DFT results

At the PBEsol (partly with r²SCAN force constants) + T-matrix and Boltzmann transport level, Sb on Ga's site in wurtzite GaN in P63mc (charge +1, 1 unpaired electron, no free-carrier scattering, averaged over directions) (remark: the same calculation in r2SCAN missed its lab check on dopants that give free carriers; the defect's scattering is probably a little low; leaves out scattering by the defect's spin or reorientation) shows a defect concentration for a 10% reduction in lattice thermal conductivity at room temperature of 2e+18 cm⁻³ and a defect concentration for a 50% reduction in lattice thermal conductivity at room temperature of 4.3e+19 cm⁻³.

According to HSE06 (partly with r²SCAN force constants) + T-matrix and Boltzmann transport, S on C's site in 3C-SiC in F-43m (charge +1, 1 unpaired electron, no free-carrier scattering) (remark: the same calculation in r2SCAN missed its lab check on dopants that give free carriers; the defect's scattering is probably a little low; leaves out scattering by the defect's spin or reorientation; may not be converged in the phonon mesh) has a defect concentration for a 10% reduction in lattice thermal conductivity at room temperature of 7.6e+18 cm⁻³ and a defect concentration for a 50% reduction in lattice thermal conductivity at room temperature of 1.8e+20 cm⁻³.

At the r²SCAN + T-matrix and Boltzmann transport level, Si-site Mg (Mg<sub>Si</sub>) in zinc-blende Ge<sub>0.5</sub>Si<sub>0.5</sub> (ordered structure, neutral charge state, 2 unpaired electrons) (remark: this method missed its lab check; leaves out scattering by the defect's spin or reorientation; the change in the bonds probably reaches beyond the atoms calculated; rough, as its electronic state depends on the k-points; the real, disordered material conducts heat much less well; sensitive to a small gap between the defect's levels) shows a defect concentration for a 10% reduction in lattice thermal conductivity at room temperature of 2e+18 cm⁻³ and a defect concentration for a 50% reduction in lattice thermal conductivity at room temperature of 3.4e+19 cm⁻³.

According to PBEsol (partly with r²SCAN force constants) + T-matrix and Boltzmann transport, O-site C (C<sub>O</sub>) in α-Ga<sub>2</sub>O<sub>3</sub> (-1 charge state with 1 unpaired spin, without phonon-carrier scattering, isotropic average) (remark: the same calculation in r2SCAN missed its lab check on dopants that give free carriers; the defect's scattering is probably a little low; leaves out scattering by the defect's spin or reorientation; the change in the bonds probably reaches beyond the atoms calculated) has a defect concentration for a 10% reduction in lattice thermal conductivity at room temperature of 2e+20 cm⁻³.